First-principles data

Fe₂CoMn (P4/mmm), (110)-oriented surface, 7.8 Å film
functional: GGA-PBEsol
density of states at the Fermi level: 1.206 states/eV per atom
spin polarisation near the Fermi level: 20.30 %
largest spin moment on one atom: 2.669 μB

Ti₃Ag (Pm3̄m), (111)-oriented surface, 9.3 Å film
functional: r²SCAN
density of states at the Fermi level: 1.757 states/eV per atom

Ni₂GaAs (Pmn2₁), (100)-oriented surface, 10.4 Å film
functional: GGA-PBE
density of states at the Fermi level: 0.492 states/eV per atom

CoSi, (001)-oriented slab, about 9 Å thick, with Pd for the outermost Co
functional: DFT-LDA
density of states at the Fermi level: 0.352 states/eV per atom

α-MoSi₂, (110)-oriented surface, 13.5 Å film
functional: r²SCAN
density of states at the Fermi level: 0.265 states/eV per atom

ThCr2Si2-type BaNi₂As₂
functional: GGA-PBE
density of states at the Fermi level: 0.741 states/eV per atom

TaMo (Cmmm)
functional: GGA-PBEsol
density of states at the Fermi level: 0.705 states/eV per atom

TaS₂ (R3̄m), 2D form, 3 layers
functional: WC
density of states at the Fermi level: 0.470 states/eV per atom

TiCrSe₂ (P3̄m1)
functional: DFT-LDA
density of states at the Fermi level: 0.908 states/eV per atom
mean Fermi velocity: 2.770 10⁵ m/s
spin polarisation near the Fermi level: -10.86 %
largest spin moment on one atom: 2.814 μB

CdIn (Cmmm), (010)-oriented surface, 11.8 Å film
functional: GGA-PBE
remark: doubtful
density of states at the Fermi level: 0.491 states/eV per atom

TiAl₂, (001)-oriented slab, about 12 Å thick, with Ge for the outermost Al
functional: GGA-PBE
density of states at the Fermi level: 0.561 states/eV per atom

fluorite-type CoSi₂, (111)-oriented surface, 12.4 Å film
functional: LDA (VWN)
density of states at the Fermi level: 0.585 states/eV per atom

B2 CoFe (Pm3̄m)
functional: PW91
density of states at the Fermi level: 0.759 states/eV per atom
mean Fermi velocity: 3.293 10⁵ m/s
spin polarisation near the Fermi level: -63.48 %
largest spin moment on one atom: 2.792 μB
expt.: ordered moment 2.9 μB (for Fe)

MnCo₂ (P3̄m1), (0001)-oriented surface, 11.9 Å film
functional: GGA-PBEsol
remark: doubtful
density of states at the Fermi level: 1.625 states/eV per atom

SbGaSe2Te (R3m)
functional: r2SCAN+D3(BJ)
density of states at the Fermi level: 0.117 states/eV per atom

1T-TiSSe, 2D form, 2 layers
functional: rVV10
density of states at the Fermi level: 0.241 states/eV per atom

delta1-MoN, (112̄0)-oriented surface, 8.5 Å film
functional: GGA-PBE
density of states at the Fermi level: 0.669 states/eV per atom

W (Im-3m), (111) surface, 10.1 Å film
functional: AM05
density of states at the Fermi level: 0.640 states/eV per atom

CaZrSi2, (010) film, about 8 Å thick (on the ordered crystal's own axes), with La for the outermost Ca
functional: r2SCAN+SOC
remark: doubtful
density of states at the Fermi level: 0.794 states/eV per atom

WGeSi (I4mm), (110)-oriented surface, 9.3 Å film
functional: GGA-PBE
density of states at the Fermi level: 0.616 states/eV per atom

Si₂CGe (R3m), (112̄0)-oriented surface, 6.7 Å film
functional: r²SCAN
remark: doubtful: the cells may differ in a second way, such as a distortion that only some of them made, so their differences needn't come from the stated change
density of states at the Fermi level: 0.170 states/eV per atom

ZrTiSe4 (P2/m), sheet, 2 layers
functional: PBE+D3(BJ)
density of states at the Fermi level: 0.154 states/eV per atom

δ-WN (P-6m2), (11-20) surface, 10.0 Å film
functional: GGA-PBE
density of states at the Fermi level: 0.358 states/eV per atom

YAl₂Si₂ (P3̄m1), (112̄0)-oriented surface, 8.4 Å film
functional: WC
remark: doubtful
density of states at the Fermi level: 0.596 states/eV per atom